Calculated properties

Compound & Space group & Theory & Remark & Magnetic moment [μB per atom] \\
\hline
Rh$_3$Sb & #59 & DFT-r2SCAN & the magnetic order is undecided & 0.2 \\